First-principles data

a-InGaZnO<sub>4</sub> at a low density of 4.75 g/cm³, Zn atom (neighbours O at 1.92, 1.97 and 2.01 Å; nearest metal In at 2.77 Å; 5.1 Å from the defect) at an O vacancy (charge +1; the missing O was bonded to 2 In, 1 Ga and 1 Zn; nearest metals Ga at 1.9 Å, Zn at 2.4 Å, In at 2.7 Å, In at 2.8 Å and Zn at 3.4 Å) | HSE06 on r²SCAN geometries (remark: a learned potential made the glass; this form is never the stable one in HSE06) | net s spin on the atom (in its PAW sphere): 0.057 electrons | net p spin on the atom (in its PAW sphere): 0.056 electrons | net d spin on the atom (in its PAW sphere): 0.008 electrons